BaNiP (barium nickel phosphide) (space group P6$_{3}$/mmc), element: Ni by r²SCAN -> average Ni 2p3/2 screening shift -0.23 eV
K2NiP (space group P-6m2), element: Ni by r²SCAN -> average Ni 2p3/2 screening shift -0.01 eV
TbNiAl$_{4}$Ge$_{2}$ (terbium nickel aluminum germanide) (space group R-3m), element: Ni by r²SCAN -> average Ni 2p3/2 screening shift 0.20 eV
LiNiN (lithium nickel nitride) (space group P-6m2), element: Ni by r²SCAN -> average Ni 2p3/2 screening shift -0.28 eV
C15 LaNi2 (space group Fd-3m), element: Ni by r²SCAN -> average Ni 2p3/2 screening shift -0.23 eV
YNiAs (yttrium nickel arsenide) (space group P-6m2) by r²SCAN -> average Ni 2p3/2 screening shift 0.00 eV
LaNiGe (lanthanum nickel germanide) (space group P6$_{3}$/mmc), element: Ni by r²SCAN -> average Ni 2p3/2 screening shift -0.21 eV
Nb$_{4}$NiGe (niobium nickel germanide) (space group P4/mcc), element: Ni by r²SCAN -> average Ni 2p3/2 screening shift -0.37 eV
Tb$_{3}$Mg$_{5}$Ni$_{4}$H$_{16}$ (terbium magnesium nickel hydride) (space group R3), element: Ni by r²SCAN -> average Ni 2p3/2 screening shift 0.03 eV
TbNi2CuSi6 (space group Cmcm), element: Ni by r²SCAN -> average Ni 2p3/2 screening shift 0.07 eV